First-principles data

Calculations on a free-standing ZrO<sub>2</sub> slab (parent phase: polar orthorhombic Pca21, orientation: (001), cation layers: 6) (polar axis c, with 1 × (O added as a peroxide) on each face per 27 Å² cell, faces named by its polarization as cut) with HSE06 on r2SCAN+rVV10 geometries (remark: not checked against measurements; the film left that phase as it relaxed, and what it became depends on the search; the k-mesh can miss a band edge) yield an ionization potential of the positively poled surface of 7.62 eV, an ionisation potential at the negatively polarised face of 7.75 eV, an electron affinity E<sub>vac</sub> − E<sub>C</sub> on the side with positive bound polarization charge of 2.84 eV, a depth of the conduction band minimum below the vacuum level of the negative polar face of 2.97 eV and a calculated band gap (counting any surface states) of 4.78 eV.
Calculations on a freestanding HfO<sub>2</sub> membrane with (-111) faces and 10 cation layers, derived from the monoclinic P21/c polymorph (adsorbate-free) with one-shot HSE06 on r2SCAN+rVV10 orbitals and geometries (remark: this method missed its lab check; the k-mesh can miss a band edge) yield a bulk-referenced ionization potential (average of the two surfaces) of 8.03 eV.
Calculations on a freestanding (10-10)-oriented film of wurtzite AlN (P63mc, 6 cation layers thick) (ε<sub>xx</sub> = ε<sub>yy</sub> = -2%, clean slab) with one-shot HSE06 on r2SCAN+rVV10 orbitals and geometries (remark: this method missed its lab check; the k-mesh can miss a band edge) yield a bulk-referenced ionization potential (average of the two surfaces) of 6.74 eV.
With HSE06 on r2SCAN+rVV10 geometries, we obtain for a self-standing CeO<sub>2</sub>(100) film of 6 cationic layers derived from the bulk Fm-3m fluorite structure (surface loading of 3 H<sub>2</sub>O for every 29 Å² of each face) (remark: not checked against measurements; some molecules are loosely bound and turn easily; sensitive to the arrangement of H; the k-mesh can miss a band edge) an E<sub>vac</sub> − E<sub>VBM</sub> at the surface with the higher E<sub>vac</sub> of 7.79 eV, an ionisation energy on the lower-vacuum-level side of 7.50 eV, an E<sub>vac</sub> − E<sub>CBM</sub> at the surface with the higher vacuum level of 4.23 eV, a χ (surface with lower E<sub>vac</sub>) of 3.95 eV and a calculated band gap (counting any surface states) of 3.55 eV.
Calculations on a freestanding (0001)-oriented film of wurtzite GaN (P63mc, 3 cation layers thick) (2×2 supercell, 3 F⁻ adsorbed on the positive surface and as many H⁺ on the negative surface per 35 Å² cell) with one-shot HSE06 on r2SCAN+rVV10 orbitals and geometries (remark: this method missed its lab check; sensitive to the arrangement of H; the k-mesh can miss a band edge) yield an ionisation energy from the bulk band edge (polarisation's positive face) of 8.03 eV and a bulk-based ionization potential (IP) of the negative polar face of 4.91 eV.
With one-shot HSE06 on r2SCAN+rVV10 orbitals and geometries, we obtain for a free-standing Hf<sub>0.5</sub>Zr<sub>0.5</sub>O<sub>2</sub> slab (parent phase: polar orthorhombic Pca21, orientation: (100), cation layers: 6) (c-axis polarization, alternating hafnium and zirconium planes, uncovered surfaces) (remark: this method missed its lab check; the k-mesh can miss a band edge) an ionisation energy from the bulk band edge (polarisation's positive face) of 8.54 eV and a bulk-based ionization potential (IP) of the negative polar face of 8.73 eV.
Calculations on a substrate-free ultrathin film of anatase-type TiO<sub>2</sub> (parent space group I41/amd, (112) orientation, 6 cation layers) (surface loading of 1 HF for every 29 Å² of each face) with one-shot HSE06 on r2SCAN+rVV10 orbitals and geometries (remark: this method missed its lab check; sensitive to the arrangement of H; the k-mesh can miss a band edge) yield a bulk-referenced ionization potential (average of the two surfaces) of 8.98 eV.
Calculations on a T-phase (P42/nmc) Hf<sub>0.5</sub>Zr<sub>0.5</sub>O<sub>2</sub> (101) film with 6 layers of metal ions and vacuum on both sides (indexed on a 3.6 × 3.6 × 5.2 Å cell, Hf and Zr in alternate planes, bare, doped with 2 Y for Hf and 1 O vacancy per 45 Å² cell, dopants in the outermost cation layer) with one-shot HSE06 on r2SCAN+rVV10 orbitals and geometries (remark: not checked against measurements; the doped film is only metastable; the k-mesh can miss a band edge) yield a depth of the valence band maximum below the vacuum level of the face near the dopants of 7.68 eV, an ionization energy at the surface far from the dopants of 7.82 eV, an electron affinity E<sub>ea</sub> of the film face nearer the dopant atoms of 2.12 eV, an E<sub>vac</sub> − E<sub>CBM</sub> at the far surface of 2.26 eV and a calculated band gap (counting any surface states) of 5.56 eV.
With one-shot HSE06 on r2SCAN+rVV10 orbitals and geometries, we obtain for a free-standing (0001) film of 4 cation layers cut from wurtzite (P63mc) ZnO (2×2 cell, with 2 × (OH⁻ added on the positive face and H⁺ added on the negative face) per 36 Å² cell) (remark: not checked against measurements; sensitive to the arrangement of H; the k-mesh can miss a band edge) an ionization potential of the positively poled surface of 5.30 eV, an ionisation potential at the negatively polarised face of 6.04 eV, an electron affinity E<sub>vac</sub> − E<sub>C</sub> on the side with positive bound polarization charge of 2.39 eV, a depth of the conduction band minimum below the vacuum level of the negative polar face of 3.13 eV and a calculated band gap (counting any surface states) of 2.91 eV.
Calculations on a substrate-free (100) film of beta-Ga<sub>2</sub>O<sub>3</sub> (C2/m) made up of 6 cationic layers (indexed to lattice parameters 12.2, 3.0 and 5.8 Å, clean slab with relaxed in-plane lattice vectors, areas of the bulk-truncated slab) with r2SCAN+rVV10 (remark: the same calculation in HSE06 missed its lab check; the k-mesh can miss a band edge) yield a bulk-referenced ionization potential (average of the two surfaces) of 7.36 eV.
With r2SCAN+rVV10, we obtain for a free-standing (101) film of 6 cation layers cut from rutile (P42/mnm) SnO2 (with 1 HCl taken up on each face per 27 Å² cell) (remark: not checked against measurements; sensitive to the arrangement of H; the k-mesh can miss a band edge) an energy from the valence band maximum to the vacuum level (average of both surfaces) of 8.20 eV, an electron affinity averaged over both surfaces of 6.27 eV and a calculated band gap (counting any surface states) of 1.92 eV.
With one-shot HSE06 on r2SCAN+rVV10 orbitals and geometries, we obtain for a T-phase (P42/nmc) ZrO<sub>2</sub> (101) film with 6 layers of metal ions and vacuum on both sides (indexed on a 3.6 × 3.6 × 5.2 Å cell, bare, doped with 1 Ti for Zr per 45 Å² cell, dopants in the second cation layer) (remark: not checked against measurements; the k-mesh can miss a band edge) a depth of the valence band maximum below the vacuum level of the face near the dopants of 7.86 eV, an ionization energy at the surface far from the dopants of 7.85 eV, an electron affinity E<sub>ea</sub> of the film face nearer the dopant atoms of 2.66 eV, an E<sub>vac</sub> − E<sub>CBM</sub> at the far surface of 2.65 eV and a calculated band gap (counting any surface states) of 5.20 eV.